Computed values

Compound; Space group; Case; Functional; Quadrupole coupling eQVzz/h of ²⁷Al [MHz]; Net spin on the atom (in its Voronoi cell) [electrons]
α-Al2O3; R-3c; Co on Al's site, charge +1, spin 1/2, about C3 symmetry, nucleus: Al with 6 O at 1.83 to 2.01 Å, 2.64 Å from the atom with the most spin; PBEsol on HSE06 geometries; 4.44; 0.002
AlN (aluminium nitride); -; sulfur–titanium complex (S_N–Ti_Al), charge +1, spin 1/2, about Cs symmetry, nucleus: Al with 3 N at 1.85 to 1.86 Å and 1 S at 2.21 Å, 3.79 Å from the atom with the most spin, mean of 2 alike; DD-PBE0 on HSE06 geometries; 11.9; 0.007